Calculated properties

## zinc-blende GaAs [F-43m], interstitial Ti, charge +2, spin 1, about C3v symmetry, nucleus: As with 4 Ga at 2.48 to 2.52 Å and 1 Ti at 2.87 Å, 2.87 Å from the atom with the most spin, mean of 3 alike
r2SCAN on HSE06 geometries results
remark: the isotropic part lacks core polarization; in a test radical the isotropic part was over 25% off the all-electron value
⁷⁵As isotropic hfcc: 13.4 MHz
axial hyperfine interaction parameter b for ⁷⁵As (where A∥ = a + 2b): 12.0 MHz